Computed values

| Crystal | Symmetry | System | Theory | Result |
|---|---|---|---|---|
| Pd4Se | P-421c | -3% biaxial strain in the (001) plane | r2SCAN | cell volume per atom 15.6 Å³/atom |
| Al2 In1 N1 P2 | I-4m2, #119 | - | CAM-B3LYP | calculated energy band gap 4.03 eV |